First-principles data

Formula, Space group, expt., Method, Result
Cu2NiGeS4, No. 5, -, r²SCAN, hole effective mass at 8° from the normal to the ab plane 0.88 m_e; hole eff. mass (b direction) 1.7 m_e; hole effective mass mh* at 8° from [100] 5.2 m_e
K2Np(PO4)2, No. 147, -, r²SCAN, hole eff. mass (ab plane) 29 m_e
Sr2CaIn2As4, No. 12, -, r²SCAN+rVV10, mh* (4° from c) 0.29 m_e; valence-band hole effective mass at an angle of 4° to the reciprocal axis a* 0.81 m_e; hole eff. mass (b direction) 1.9 m_e
Tl3Tm2YS6, C2/m, -, r²SCAN+rVV10, mh* (⊥ ab plane) 0.19 m_e; hole eff. mass (b direction) 0.64 m_e; hole effective mass along [100] 0.64 m_e
Cs2BaCd2O4, No. 12, -, r²SCAN, mh* (10° from c) 2.7 m_e; hole eff. mass (b direction) 2.7 m_e; valence-band hole effective mass at an angle of 10° to the reciprocal axis a* 6.6 m_e
carborundum, No. 186, "SiC (4H, P63mc): hole mass 0.66 m_e (in the basal plane, uppermost valence band, optically detected cyclotron resonance); SiC (6H, P63mc): hole mass 1.85 m_e (along c, 298 K)", r²SCAN, hole eff. mass (ab plane) 1.2 m_e; hole effective mass along the c axis 1.7 m_e
Mg3MoN3, No. 63, -, r²SCAN, hole effective mass along the c axis 0.095 m_e; hole eff. mass (b direction) 1.9 m_e; hole effective mass along [100] 11 m_e
Sr5Fe4MoO15, No. 12, -, r²SCAN+U, hole effective mass mh* at 4° from [100] 0.47 m_e; hole eff. mass (b direction) 1.2 m_e; hole effective mass at 4° from the normal to the ab plane 3.1 m_e